Calculated properties

| Compound | Method | Remark | Ga-C distance to the leaving ligand in the reactant [Å] | Total Wiberg-Mayer bond order to the leaving ligand | Relaxed force constant of the bond that breaks [N/m] | Bader charge on the leaving ligand in the reactant [e] | Electronic dissociation energy to unrelaxed fragments [kJ/mol] |
|---|---|---|---|---|---|---|---|
| gas-phase reaction GaMe2(CF3) → GaMe2 + CF3 | PBE0-D3(BJ) | - | 2.037 | 0.75 | 191 | -0.57 | 343 |
| gas-phase reaction GaMe(NH2)2 → Ga(NH2)2 + Me | PBE0-D3(BJ) | a structure keeps a stray imaginary mode | 1.943 | 0.89 | 247 | -0.40 | 372 |